Within r2SCAN, a neutral Va_{Hf} center in CHfNbSn (space group P3̄m1) (32-atom simulation cell, with respect to the elemental phases) (remark: doubtful) is found to have an energy of formation of 3.95 eV.

As measured, FeNi3 (Pm-3m) has an ordered moment of 2.97 μB (Cu3Au type, for Fe, ordered, neutron diffraction). Within r2SCAN, L12 FeNi₃ (space group Pm3̄m) is found to have a DOS within ~0.4 eV of E_F of 0.546 states/eV per atom, a spin polarization P close to the Fermi level of -55.21 % and a largest on-site spin moment of 3.304 Bohr magnetons.

Within vdW-DF-cx, Pt substituting for Co in La3Co2Sn7 (space group P2/m) (1 in 4) (remark: doubtful: it includes the strain energy of another functional's geometry) is found to have a substitution energy E_sub of -0.97 eV.

the CoLaOP(100) surface (space group P4/nmm) (9.7-Å-thick slab) was studied in PBEsol, where its average nearest-neighbor distance equals 2.200 angstrom, its distance between the top and bottom atomic planes of the slab equals 8.189 angstrom and its minimum atomic pair distance r_min equals 2.085 angstrom.

Within HSE06, a N_{C} center in CGe₃Si₃Sn (space group Pmm2) (site fraction 1/4) is found to have a DOS within ~0.4 eV of E_F of 0.118 states/eV per atom.

A film, in (112̄0) orientation, of Mg₂PbS₃ (thickness ≈ 8 Å, indices referred to the ordered cell) was studied in HSE06, where its CBM depth below vacuum equals 2.94 eV.

Within PBEsol, Co₅MnPt₄ (space group P4/m) is found to have a ΔH_f of -0.05 eV/atom.

Within PBEsol, the ordered Mg₀.₂Zn₀.₈S₀.₆Te₀.₄(112̄0) surface (space group R3m) (6.0-Å-thick slab) is found to have a CBM depth below vacuum of 3.47 eV.

Within SCAN, a two-dimensional (2D) nanosheet of ordered In₀.₇₅Ga₀.₂₅Se (remark: doubtful) is found to have a CBM depth below vacuum of 4.40 eV.

the GePt₂Y(110) surface (space group Pnma) (7.6-Å-thick slab) was studied in PBEsol, where its surface energy σ equals 1.39 J m⁻².

Within PBEsol, the GeHfIr(101̄0) surface (space group P6₃mc) (11.0-Å-thick slab) (remark: doubtful: the cells may differ in a second way, such as a distortion that only some of them made, so their differences needn't come from the stated change) is found to have a DOS within ~0.2 eV of E_F of 0.637 states/eV per atom.

Within PET-MAD-S 1.6+D3(BJ) (machine-learned potential), a two-dimensional (2D) nanosheet of Al₂Mg₂S₃Te₂ (space group P3̄m1) (2 layers thick) is found to have an energy of cleavage of 0.26 J m⁻².

A Cu_{Co} center (site 2 of 2) in Co₃Pd (space group I4/mmm) (with 16.7% copper) was studied in HSE06 (remark: doubtful: the cell isn't fully relaxed), where its DOS within ~0.4 eV of E_F equals 0.300 states/eV per atom, its spin polarization P close to the Fermi level equals -33.52 %, its net μ_spin per cell equals 10.89 Bohr magnetons and its largest on-site spin moment equals 2.375 Bohr magnetons.

As measured, GaS (P63/mmc) has a band gap of 2.5 eV. 2H-GaS was studied in B3PW91, where its calculated largest gap near E_F equals 2.830 eV and its calculated E_LUMO − E_HOMO equals 2.830 eV.

CaGa₄Ni (space group Pmma) was studied in r2SCAN, where its DOS within ~0.4 eV of E_F equals 0.302 states/eV per atom.

Within PET-OMat-S (machine-learned potential), Co₄Sn₆Y (space group I4̄2m) is found to have an arithmetic mean of the Voigt and Reuss shear moduli of 51.85 GPa, an E_VRH of 132.9 GPa, a C11 of 184.5 GPa, a C12 of 50.12 GPa, a C13 of 59.66 GPa and a C33 of 205.1 GPa.